crystal	space group	system	theory	result
BaGaAl intermetallic	P-6m2, #187	(11-20) surface plane, film 17.7 angstroms in thickness	GGA-PBEsol	surface energy 0.91 J/m2
aluminum vanadium oxide Al<sub>2</sub>VO<sub>5</sub>	Cmcm, #63	(001) surface plane, film 14.3 angstroms in thickness	r2SCAN+D3(BJ)-ATM	magnetic moment 0.12 μB/atom
AuInBi	P63mc	-	GGA-PBEsol	lowest optical phonon at the zone centre (negative if imaginary) 28.11 cm⁻¹
La2AuGe	Fm-3m	(110) surface, 10.5 Å film	r²SCAN	mean distance to the nearest neighbour 3.125 Å; distance between the film's outermost nuclei 8.040 Å; shortest distance between two atoms 3.046 Å